With DFT (r2SCAN), we obtain for the (221)[1-10] STGB in rutile TiO2 (remark: from thin grains and few k-points, so it can be tenths of an eV off; the two grains' band edges are offset, which narrows the gap; may depend on the cell's size) an E_HOMO − E_VBM,bulk of -0.19 eV and a lowest unoccupied state energy referenced to the bulk conduction-band minimum of 0.10 eV.

With r²SCAN + T-matrix and Boltzmann transport, we obtain for a vacant O lattice site in bixbyite In2O3 (1×10²⁰ cm⁻³ of defects in the +2 charge state, neglecting phonon-carrier scattering) (remark: this method missed its lab check on dopants that give free carriers; the defect's scattering is probably a little low; the change in the bonds probably reaches beyond the atoms calculated; a lower structure may have been missed; this charge state may not be the stable one) a thermal conductivity (lattice part, 200 K) of 18.4 W/(m K), a thermal conductivity (lattice part, 400 K) of 8.70 W/(m K) and a thermal conductivity (lattice part, 600 K) of 5.94 W/(m K).

Calculations on B on O's site in alpha-TeO2 [P41212] with DFT (r2SCAN) (remark: this charge state isn't settled) yield a shortest B–O separation, defect charge -3 of 1.48 angstrom and an off-center displacement of B (charge state -3) of 0.98 angstrom.

With transition-state theory on r²SCAN+rVV10, we obtain for the reaction O-H* + RuO4 → O-RuO3(OH)* at a full inhibitor layer of pivalic acid (bound by tBuCOOH + OH* → C5H9O2* + H2O; 2.8 per nm²) on amorphous SiO2 with 4.1×10¹⁴ OH/cm² (A = 1.45 nm², P = 10 Pa) (remark: not checked against measurements; one patch of a glass that a learned potential made; the slab has a lower form; with estimated vibrations) a log₁₀ of the Arrhenius prefactor for the surface reaction starting from the adsorbed state, in s⁻¹, at 250 °C of 11.2 and a log10 k_fwd (k_fwd in s⁻¹, adsorbed reactant) at 250 °C of -2.3.

Calculations on [Te(C6H5O7)(OH)4]⁻(aq) (octahedral, singlet, ligand bound by 1 alcohol O and 1 carboxyl O, protonated at carboxyl O; ligand, in any protonation state: citrate) with ωB97M-V/SMD//B3LYP-D4 with no outer waters yield an IAO charge on Te of 2.81 e, an intrinsic atomic orbital charge on the citrate ligand of -1.94 e, a mean IAO fragment charge per hydroxido ligand of -0.47 e and a q_IAO(most positive H) of 0.422 e.

With B3LYP-D4/C-PCM with 12 explicit outer waters, we obtain for aqueous [PbF(H2O)3]⁺ (seesaw, singlet) a ⟨d(Pb–F)⟩ of 2.290 angstrom, an average Pb–OH₂ bond length of 2.581 angstrom, a nHB donated to outer-shell waters of 6 and a count of accepted hydrogen bonds from outer-sphere water of 5.

With ωB97M-V//ωB97X-D3(BJ), we obtain for the gas-phase dissociation GaMe⁺ → Ga⁺ + CH3 (remark: not checked against measurements) an energy change on dissociation at 0 K of 0.77 eV.

Calculations on a C atom (in CH3Zn; bonded to 3 H and Zn) of reacted ZnMe2 (split into CH3Zn (on Ir) and CH3 (on Ir)) on p(2×2)-O/Ir(111) (0.25 ML, fcc hollow) (coverage 0.98 × 10¹⁴ cm⁻²) with r²SCAN+rVV10 (remark: other products may be lower) yield a r(C-H) of 1.09 angstrom, a r(C-Zn) of 1.93 angstrom and a vertical distance above the highest heavy atom of the adsorbate-free surface of 2.9 angstrom.

Calculations on Fe(Ni) in cubic NiAl [No. 221] (chemical potentials bounded by the elemental phases or spontaneous vacancy formation, competing compounds not considered) with DFT (r2SCAN) (remark: not checked against measurements) yield a solution energy of Fe under Ni-rich conditions, relative to bulk Fe of 0.90 eV and a solution energy of Fe under Al-rich conditions, relative to bulk Fe of -0.16 eV.

With r²SCAN+rVV10, we obtain for the reaction O-[C3H9Si]* + HfCl4 → O-HfCl3* + [C3H9Si]Cl at a full inhibitor layer of (dimethylamino)trimethylsilane (bound by SiMe3(NMe2) + H* → SiC3H9* + C2H7N; 2.8 per nm²) on OH-covered Cu2O(100) (5.6 bridging OH per nm²), a model for native Cu oxide (cell footprint 1.43 nm²) (remark: not checked against measurements; other bonds change too) a reaction energy from the separated reactants to the adsorbed products of 0.97 eV and a reaction energy to the fully separated products, referenced to the separated reactants of -0.33 eV.

Calculations on BHOH* → BOH* + H* on Ru(0001) with harmonic transition-state theory on optB88-vdW//rev-vdW-DF2 (remark: the same calculation in rev-vdW-DF2 missed its lab check on barriers; a bond is so stretched that an adsorbate may be little more than its pieces) yield a log₁₀ of the forward rate constant kf (s⁻¹) at 200 °C of 13.0, a log₁₀ of the forward rate constant kf (s⁻¹) at 300 °C of 13.1 and a log₁₀ of the forward rate constant kf (s⁻¹) at 400 °C of 13.1.

With ωB97M-V//ωB97X-D3(BJ), we obtain for the gas-phase release of a singly charged oxygen cation from POBr3⁺ to form PBr3 (remark: not checked against measurements) an energy change on dissociation at 0 K of 8.26 eV.

Calculations on the reaction H2 → H* + H* (dissociative adsorption) on bare Pt(111) (1.07 nm² cell) with r²SCAN+rVV10 (remark: not checked against measurements; its electronic state is in doubt) yield a binding energy before reaction (negative if bound) of -0.07 eV, a reaction energy from separated reactants to product of -1.05 eV and an E(product, best site found) − E(separated reactants) of -1.14 eV.

With LC-ωPBE-D3(BJ)/SMD//B3LYP-D4, we obtain for the aqueous GeCl(OH)2-OGeH3 + H2O2 reaction (Ge–O cleaved, etchant O–O bond preserved, GeO2 cluster model) (3 additional explicit water molecules, 1 M etchant, associative mechanism) (remark: this method missed its lab check) a G_rel of the product complex (25 °C, reference: infinitely separated reactants) of 45.8 kJ/mol.

With TASK on r²SCAN geometries, we obtain for GaAs (space group F-43m) doped with 8.1×10²⁰ cm⁻³ Ge occupying 3.7% of the Ga sublattice (neutral dopants arranged periodically, fixed undoped r2SCAN cell, without spin-orbit interaction) (remark: not checked against measurements; its carriers are neither clearly free nor bound; the conduction band edge is ill-defined) a shift of the lowest split CBM level upon doping of -0.458 eV, a lowest-sublevel spectral weight of the split conduction band minimum (CBM) of 36 %, a ΔEC on doping, 2nd-lowest sublevel of the split edge of 0.106 eV and a spectral weight of the second-lowest level of the split conduction band edge of 63 %.

With PBEsol + Landauer transport, we obtain for fcc Rh Σ5 (210)[001] symmetric tilt grain boundary with Mo segregant (substitutional solute on the Rh site, 6.19 atoms nm⁻²) (remark: the same calculation in r2SCAN missed its lab check on pure metals' clean boundaries; may not be converged) a ΔγGB (specific resistance change from the clean GB) of 0.308 fΩ m², a specific resistance of 0.625 fΩ m², an average probability of electron reflection of 59.4 % and a specific Landauer conductance (per unit area) of 0.9503 ×10¹⁵ S/m².

With HSE06-D3(BJ)//r²SCAN+rVV10, we obtain for the etch step *OH + *OH → *O + H2O(g) (H2O forming from OH and a neighbouring OH; once the site has reacted with 2 HBr) on MgO(100) (clean surface) (computational cell spanning 1.41 nm² in the surface plane) (remark: the initial surface may have a lower form) a calculated initial thin-slab band gap including surface states of 4.34 eV, a position of the slab's highest filled level prior to reaction, with the vacuum level set to zero of -7.30 eV and an E_LUMO − E_vac of the slab before reaction of -2.96 eV.

Calculations on the etch step (*Ge)(*Si)Si(OH)2 + H2O(g) → (*Si)Si(OH)3 + *GeH (H2O breaking the Si-Ge back bond; once the site has reacted with 1 H2O) on hydrogen-passivated Si0.5Ge0.5(100)-2×1 surface with a single H bonded to every dimer atom (at the Si that starts bonded to O at 1.64, O at 1.65, Si at 2.36 and Ge at 2.40 Å, whose 2.40 Å bond breaks, 1.22 nm² cell) with transition-state theory on rev-vdW-DF2//r²SCAN+rVV10 (remark: r2SCAN+rVV10 missed its lab check on barriers; one random arrangement of the alloy) yield a log10(r/s⁻¹) for barrier crossing per vacant site from the gas at 1 Torr and 25 °C of -9.5, a log10(r/s⁻¹) for barrier crossing per vacant site from the gas at 1 Torr and 250 °C of -4.8, a log10(r/s⁻¹) for barrier crossing per vacant site from the gas at 1 Torr and 600 °C of -2.1, a log10 of the rate constant in s⁻¹ for passage from the adsorbed state through the TS at 25 °C of -6.2, a log10 of the rate constant in s⁻¹ for passage from the adsorbed state through the TS at 250 °C of 1.4 and a log10 of the rate constant in s⁻¹ for passage from the adsorbed state through the TS at 600 °C of 5.4.

With PBEsol + Boltzmann transport, we obtain for rhombohedral Ca2Pd3Ge [No. 166] (remark: the same calculation in r2SCAN missed its lab check) an a-axis electron mean free path at 295 K, ρλ/ρph of 14.8 nm, an electron mean free path λ along c at 295 K, from the ρλ product and the phonon-limited resistivity of 15.5 nm, an electron mean free path along [100], weighted by contribution to the current, at 295 K of 16.3 nm and a c-axis electron mean free path at 295 K (current-weighted average) of 16.5 nm.

With DFT-PBEsol, we obtain for a cell of 16 MgO formula units in the NaCl structure with 4 Be substituting for Mg (one quasi-random cell, (001) film at 0% biaxial strain, space group P1, pseudocubic axes a ≤ b, single domain at 0 K and fixed strain) (remark: the same calculation in r2SCAN+rVV10 missed its lab check; r2SCAN+rVV10 misses the rise in permittivity seen in real (Be,Mg)O films) a lowest principal static k-value of 9.16, a middle eigenvalue of the static dielectric tensor of 9.57 and a largest eigenvalue of the static dielectric tensor of 11.9.

Calculations on indium impurity atoms dissolved in tetragonal CuAl2 [No. 140] (chemical potentials bounded by the elemental phases or spontaneous vacancy formation, competing compounds not considered) with optB86b-vdW on r²SCAN geometries (remark: the same calculation in r2SCAN missed its lab check) yield an activation energy for Al-vacancy-mediated diffusion at equilibrium under Cu-rich conditions, referenced to the most stable site of 1.60 eV and an Al-rich equilibrium activation enthalpy of diffusion via V_Al, with its most stable site as the zero of energy of 1.84 eV.

With ωB97M-V//ωB97X-D3(BJ), we obtain for the gas-phase reaction C2H5⁻ → C2H4 + H⁻ (parent molecule: ethyl radical) (remark: not checked against measurements; more diffuse functions might bind the anion more; the ion is at best metastable) an energy change on dissociation at 0 K of 0.53 eV.

Calculations on an O vacancy (charge +1; the missing O was bonded to 3 In and 1 Zn; nearest metals In at 2.2 Å, In at 2.3 Å, Zn at 2.6 Å, In at 2.6 Å and Ga at 3.3 Å) in non-crystalline In–Ga–Zn oxide with [In]:[Ga]:[Zn] = 4:1:1 with hybrid DFT (HSE06) (remark: not checked against measurements; a learned potential made the glass; it may ionize in a larger cell) yield a ΔE vs. the mean of the q+1 and q−1 charge states (state q never stable if ΔE > 0) of 1.00 eV.

Calculations on the gas-phase reaction TiCp2Me2 + HF → TiCp2MeF + CH4 with PBE0-D3(BJ) (remark: not checked against measurements; the barrier from the reactants' complex may be much higher) yield a ΔH^‡ at 298 K for one step, referenced to isolated reactants of 26.6 kJ/mol and an activation entropy at 298 K and 1 bar for a single step, relative to separated reactants of -146 J/(mol K).

With transition-state theory on optB88-vdW//r²SCAN+rVV10, we obtain for C6H6 adsorbed on bare Mo(110) surface (cell footprint 1.12 nm²) (remark: not checked against measurements) an Arrhenius desorption activation energy of the intact molecule at 250 °C of 2.34 eV, a base-10 logarithm of the rate constant for desorption of the intact molecule in s⁻¹ at 150 °C of -10.7, a base-10 logarithm of the rate constant for desorption of the intact molecule in s⁻¹ at 250 °C of -5.3, a base-10 logarithm of the rate constant for desorption of the intact molecule in s⁻¹ at 350 °C of -1.7 and a base-10 logarithm of the rate constant for desorption of the intact molecule in s⁻¹ at 450 °C of 0.8.

With HSE06 on r²SCAN geometries, we obtain for an O atom (bonded to 1 In and 2 Zn; 3.57 Å from the defect) at an O vacancy holding one H (charge -1; as H on metal; the missing O was bonded to 1 In, 1 Ga and 1 Zn; nearest metals In at 2.0 Å, Zn at 2.0 Å, Ga at 2.0 Å, Ga at 3.0 Å and Zn at 3.7 Å) in low-density amorphous InGaZnO4 (4.75 g/cm³) (remark: such values missed their lab check; a learned potential made the glass; it may ionize in a larger cell; metals trap two of the electrons, and in HSE06 such forms are almost never as stable as charge +1) a ¹⁷O quadrupolar coupling constant C_Q of 5.84 MHz.

With r²SCAN+rVV10, we obtain for a 3-layer stack of WSi2N4 in AbBcBbA BcCaCcB AbBcBbA stacking (sites lettered from the bottom, anions in capitals) (remark: not checked against measurements) an Ev(Γ) vs. top-surface vacuum level of -5.198 eV, a proportion of the valence-band-edge state localised in layer 1 from the bottom of 42 %, a proportion of the valence-band-edge state localised in layer 2 from the bottom of 15 %, a proportion of the valence-band-edge state localised in layer 3 from the bottom of 42 %, a conduction band minimum at K relative to the top vacuum level of -3.095 eV and a layer-resolved CBM weight (layer 1, numbered bottom to top) of 0.00 %.

With r²SCAN ΔSCF on r²SCAN+rVV10 geometries, we obtain for a surface Si atom (bonded to 4 Ni and Si, and to Cl of the adsorbate; level with the adsorbate-free surface's top heavy atom) beside intact adsorbed AlCl3 on bare NiSi(010), in the setting Pnma, whose b is the shortest axis (coverage 0.89 per nm²) (remark: its lab check passed, but had no case like this; the thin slab distorts; the surface is metastable, as it has a lower form) a BE(Si 2p3/2) relative to the Fermi edge with single-line experimental calibration of 99.94 eV, a ΔEB(Si 2p3/2) relative to the substrate line of 0.37 eV, an initial-state contribution to the Si 2p3/2 core-level shift relative to the substrate peak of 0.33 eV and a final-state contribution to the Si 2p3/2 core-level shift relative to the substrate peak of 0.04 eV.

Calculations on formation of a rearranged CF3CFCF2CF2CF2CF3⁺ ion via e⁻ + C6F14 → CF3CFCF2CF2CF2CF3⁺ + F + 2e⁻ in the gas phase (parent molecule: perfluorohexane) with B2GP-PLYP-D3(BJ)//ωB97X-D3(BJ) (remark: this method's mean absolute error is over its lab check's limit) yield a thermochemical threshold at 0 K of 14.24 eV.

With r²SCAN-D4//ωB97X-D3(BJ), we obtain for the reactant complex of the gas-phase ligand exchange ScBr3 + SiH3N(CH3)2 → Sc(N(CH3)2)Br2 + SiH3Br (singlet) (remark: not checked against measurements) an enthalpy change from the free reactants at 298 K of -149.0 kJ/mol.

With LDA on r²SCAN+rVV10 geometries, we obtain for a w-GaN(0001) capacitor (Al(111) electrodes, shorted, V = 0) (8 cation planes thick, fcc Al strained to fit the film, single domain) (remark: the same calculation in HSE06 missed its lab check; an electrode reconstructed; an interface reacted; sensitive to the k-mesh; in GaN, electron barriers came out too high and hole barriers too low) an electron Schottky barrier height with polarization pointing away from the interface of 0.47 eV, an electron barrier height for polarization directed toward the interface of 0.61 eV, a hole Schottky barrier height with polarization pointing away from the interface of 1.50 eV and a φBp at the interface where P points from the film into the electrode of 1.37 eV.

Calculations on atomic Cl adsorbed on Si-terminated C54-TiSi2(111) precovered with 10.3 Cl per nm² (1.36 nm² of surface per periodic cell) with optB88-vdW//rev-vdW-DF2 (remark: the same calculation in rev-vdW-DF2 missed its lab check on clean surfaces; the surface itself rearranges; the layer rearranges into a lower form than its reference; the layer has a lower arrangement that the search missed; may include a further rebuilding of the surface) yield an energy of adsorption (negative = exothermic) of -2.87 eV and a change in adsorbate binding energy from the clean surface (positive = weakened, negative = strengthened) of 0.39 eV.